Simulation summary

Crystal	Case	Method	Remark	Result
an O vacancy with 2 N in place of 2 O beside it near the interface of amorphous Al2O3 on amorphous In3GaZn2O8	0.4 Å into the amorphous Al2O3 from interface 1	HSE06 hybrid DFT	one site in one model	M_tot (spin) for charge state 0 0.00 μB
O vacancy with added 2 H near the interface of amorphous Al2O3 on β-Ga2O3(-201)	1.1 Å into the β-Ga2O3 from interface 1	HSE06 hybrid DFT	one site in one model	M_tot (spin) for charge state +2 0.00 μB
Zn on Mo's site in free-standing monolayer 2H-MoS2	-	HSE06 hybrid DFT	such sites, shapes and spins missed their lab check	overall spin moment when the charge is +1 1 μB; separation between the Zn atom and its closest neighbour, S, for q = +1 2.50 angstrom; Bader charge on Zn (q = +1) 0.97 e; separation between the Zn atom and its closest neighbour, S, for q = 0 2.48 angstrom; Bader charge on Zn (q = 0) 0.98 e; separation between the Zn atom and its closest neighbour, S, for q = -1 2.49 angstrom
Re on Hf's site beside a vacancy of S in free-standing monolayer 1T-HfS2	-	HSE06 hybrid DFT	such sites, shapes and spins missed their lab check	overall spin moment when the charge is 0 1 μB; separation between the Re atom and its closest neighbour, S, for q = 0 2.38 angstrom; Bader charge on Re (q = 0) 0.87 e; overall spin moment when the charge is -1 0.0 μB; separation between the Re atom and its closest neighbour, S, for q = -1 2.36 angstrom; Bader charge on Re (q = -1) 0.67 e
N vacancy with added 2 H near the interface of Si3N4 on Si(001)	depth in Si = 0.1 Å, relative to interface 1	HSE06 hybrid DFT	one site in one model	M_tot (spin) for charge state +1 0.00 μB
H interstitial near the interface between HfO₂/SiO₂ and Si₀.₇₅Ge₀.₂₅(001) strained to Si	0.7 Å into the amorphous SiO2 from interface 4, the lower (001) face of Si0.75Ge0.25 against SiO2, bonded to 1 O at charge +1, bonded to 1 Si at charge -1	HSE06 hybrid DFT	one site in one model; its depth differs with its charge	M_tot (spin) for charge state -1 0.00 μB; nearest-neighbour distance of the H atom (H–Si), q = -1 1.461 angstrom; IAO charge of the H atom, charge state -1 -0.16 e
O dangling bond (backed by one Si) with added H near the interface of SiO2 on Si(001) (model 4)	at a depth of 7.4 Å in amorphous SiO₂ from interface 1	HSE06 hybrid DFT	one site in one model	M_tot (spin) for charge state 0 0.00 μB
Sn on Se's site in free-standing monolayer 2H-MoSe2	-	HSE06 hybrid DFT	such sites, shapes and spins missed their lab check	overall spin moment when the charge is +1 1 μB; separation between the Sn atom and its closest neighbour, Mo, for q = +1 3.04 angstrom; Bader charge on Sn (q = +1) 0.56 e; overall spin moment when the charge is 0 2 μB; separation between the Sn atom and its closest neighbour, Mo, for q = 0 2.97 angstrom; Bader charge on Sn (q = 0) 0.45 e
O vacancy with added H and F near the a-SiO₂/a-InGaZnO₄ interface (model 2)	at a depth of 1.7 Å in amorphous SiO₂ from interface 1	HSE06 hybrid DFT	one site in one model	M_tot (spin) for charge state 0 0.00 μB
substitutional Ni on the N site (Ni_N) in freestanding monolayer h-BN	-	HSE06 hybrid DFT	such sites, shapes and spins missed their lab check	overall spin moment when the charge is +1 0.0 μB; separation between the Ni atom and its closest neighbour, B, for q = +1 1.90 angstrom; Bader charge on Ni (q = +1) -0.28 e; overall spin moment when the charge is 0 1 μB; separation between the Ni atom and its closest neighbour, B, for q = 0 1.89 angstrom; Bader charge on Ni (q = 0) -0.59 e
an adatom of Au on free-standing monolayer SnSe (puckered)	-	HSE06 hybrid DFT	such sites, shapes and spins missed their lab check	overall spin moment when the charge is +1 0.0 μB; separation between the Au atom and its closest neighbour, Se, for q = +1 2.45 angstrom; vertical distance of Au above the outermost atomic plane, charge +1 0.22 angstrom; Bader charge on Au (q = +1) -0.16 e; overall spin moment when the charge is 0 1 μB; separation between the Au atom and its closest neighbour, Se, for q = 0 2.54 angstrom
interstitial H near the interface of Al2O3 on As-terminated In0.5Ga0.5As(001)	1.3 Å into the In0.5Ga0.5As from interface 2, the lower As-terminated (001) face of In0.5Ga0.5As against Al2O3, bonded to 1 As at charge +1, bonded to 1 As at charge -1	HSE06 hybrid DFT	one site in one model; a charge may be bound only by the small cell	M_tot (spin) for charge state 0 1 μB; nearest-neighbour distance of the H atom (H–As), q = 0 1.515 angstrom; IAO charge of the H atom, charge state 0 0.01 e; largest Hirshfeld atomic magnetic moment, on As, in charge state 0 0.29 μB
Sb adatom defect in free-standing monolayer MoTe₂ (2H phase)	-	HSE06 hybrid DFT	the spin is unsure; such sites, shapes and spins missed their lab check	overall spin moment when the charge is 0 1 μB
In vacancy with 3 added H atoms near the amorphous HfO₂/amorphous In₃GaZn₂O₈ interface	at a depth of 3.2 Å in amorphous In₃GaZn₂O₈ from interface 1	HSE06 hybrid DFT	one site in one model	M_tot (spin) for charge state +2 0.00 μB
O-vacancy defect near the SiO₂–4H-SiC(11̄00) interface	interface 2, depth 2.6 Å into a-SiO₂, 2 silicon neighbors	HSE06 hybrid DFT	one site in one model	M_tot (spin) for charge state 0 0.00 μB; smallest Si-Si interatomic distance across the vacant site (charge state 0) 2.48 angstrom
C replacing one S atom in isolated 1L puckered GeS	-	HSE06 hybrid DFT	such sites, shapes and spins missed their lab check	overall spin moment when the charge is -2 0.0 μB; separation between the C atom and its closest neighbour, Ge, for q = -2 1.93 angstrom; Bader charge on C (q = -2) -1.60 e
Te on W's site in free-standing monolayer 2H-WTe2	-	HSE06 hybrid DFT	the spin is unsure; may be a broken-symmetry spin state; such sites, shapes and spins missed their lab check	overall spin moment when the charge is 0 0.0 μB
silicon substituting for gallium together with added hydrogen near the amorphous Al₂O₃/amorphous InGa₃Zn₂O₈ interface	at a depth of 2.0 Å in amorphous InGa₃Zn₂O₈ from interface 1	HSE06 hybrid DFT	one site in one model	M_tot (spin) for charge state 0 0.00 μB
Ga monovacancy in a free-standing GaTe monolayer	-	HSE06 hybrid DFT	such sites, shapes and spins missed their lab check	overall spin moment when the charge is +1 0.0 μB; overall spin moment when the charge is 0 1 μB; overall spin moment when the charge is -1 0.0 μB; overall spin moment when the charge is -2 1 μB
one Ne atom on free-standing graphene with a divacancy whose 4 rim atoms are replaced by O	at the physisorption minimum	r2SCAN+rVV10	-	total magnetic moment 0.00 μB
an N vacancy near the interface of Si4O5N2 on Si(001)	0.1 Å into the amorphous Si4O5N2 from interface 2, at a site bonded to 3 Si	HSE06 hybrid DFT	one site in one model	M_tot (spin) for charge state -1 0.00 μB; smallest Si-Si interatomic distance across the vacant site (charge state -1) 2.49 angstrom
V_N near the interfaces of Si₃N₄ on polar-terminated GaN	1.4 Å into GaN from interface 1, Ga-polarity (0001) face of GaN touching Si₃N₄, 4 bonds to Ga	HSE06 hybrid DFT	one site in one model	M_tot (spin) for charge state +1 0.00 μB; smallest Ga-Ga interatomic distance across the vacant site (charge state +1) 3.03 angstrom
titanium substituting for gallium together with added hydrogen near the amorphous Al₂O₃/amorphous InGaZnO₄ interface	at a depth of 2.2 Å in amorphous InGaZnO₄ from interface 1	HSE06 hybrid DFT	one site in one model	M_tot (spin) for charge state +2 0.00 μB
Sb on S's site in free-standing monolayer 2H-WS2	-	HSE06 hybrid DFT	such sites, shapes and spins missed their lab check	overall spin moment when the charge is +1 2 μB; separation between the Sb atom and its closest neighbour, W, for q = +1 2.83 angstrom; Bader charge on Sb (q = +1) 0.31 e; overall spin moment when the charge is 0 1 μB; separation between the Sb atom and its closest neighbour, W, for q = 0 2.76 angstrom; Bader charge on Sb (q = 0) 0.18 e
titanium substituting for zinc together with added hydrogen near the amorphous Al₂O₃/amorphous InGaZn₄O₇ interface	at a depth of 2.3 Å in amorphous InGaZn₄O₇ from interface 1	HSE06 hybrid DFT	one site in one model	M_tot (spin) for charge state +1 0.00 μB
an O vacancy with added H near the interface of amorphous Al2O3 on bixbyite In2O3(001)	0.1 Å into the amorphous Al2O3 from interface 1	HSE06 hybrid DFT	one site in one model; the passivant doesn't stay bonded at the defect	M_tot (spin) for charge state +2 1 μB; nearest-neighbour distance of the H atom (H–O), q = +2 0.986 angstrom; IAO charge of the H atom, charge state +2 0.38 e; largest Hirshfeld atomic magnetic moment, on In, in charge state +2 0.29 μB
O vacancy near the interface of HfO₂/SiO₂ on the (110) surface of Si	in the a-HfO₂ film, 4.8 Å past its first interface with SiO₂ (interface 2 of the stack), site's bonded neighbours: 3 Hf	HSE06 hybrid DFT	one site in one model	M_tot (spin) for charge state 0 0.00 μB; smallest Hf-Hf interatomic distance across the vacant site (charge state 0) 3.22 angstrom
a-SiOₓ with x = 1.5 and one extra In atom	q = +1 e, averaged over the simulation cells	r2SCAN meta-GGA	the glass is a bond-switching model	total magnetisation at the diffusion saddle point 0 μB; nearest-neighbor distance of In at the transition state of migration 2.40 angstrom; E_strain(TS) of the amorphous host, migration 0.75 eV
vanadium on W's site in free-standing monolayer WSe2 (2H) under 2% biaxial compression	-	HSE06 hybrid DFT	such sites, shapes and spins missed their lab check	overall spin moment when the charge is +1 0.0 μB; separation between the V atom and its closest neighbour, Se, for q = +1 2.42 angstrom; Bader charge on V (q = +1) 1.28 e; overall spin moment when the charge is 0 1 μB; separation between the V atom and its closest neighbour, Se, for q = 0 2.43 angstrom; Bader charge on V (q = 0) 1.28 e
a Si vacancy near the interface of pseudomorphic Si0.75Ge0.25 on Si(001)	4.8 Å into the Si0.75Ge0.25 from interface 1, at a site bonded to 4 Si	HSE06 hybrid DFT	one site in one model; the defect moves or rebonds away from this site	M_tot (spin) for charge state +2 0.00 μB; smallest Si-Si interatomic distance across the vacant site (charge state +2) 2.34 angstrom
substitutional Co on the Pd site in a freestanding pentagonal PdSe₂ monolayer	-	HSE06 hybrid DFT	such sites, shapes and spins missed their lab check	overall spin moment when the charge is -1 2 μB; separation between the Co atom and its closest neighbour, Se, for q = -1 2.43 angstrom; Bader charge on Co (q = -1) 0.58 e
interstitial Al in a-Si:H with 10 at.% H	charge state +1, averaged over the lowest-energy site in each cell	r2SCAN meta-GGA	a learned potential made the glass	net spin moment 0 μB